DFT results

1. monoclinic InGaZnO<sub>4</sub> (P2/m, no. 10), substitutional Li impurity at the Zn site complexed with a substitutional W impurity at the In site, Ga and Zn ordered in rows, charge +2, on the In site with 6 O at 2.15 to 2.21 Å, atom: W with 6 O at 1.84 to 2.06 Å, part of the defect: r2SCAN ΔSCF (remark: such values missed their lab check, which had only other elements) initial-state component of the W 4f XPS chemical shift, referenced to tungsten substituting for gallium in the +3 charge state -0.54 eV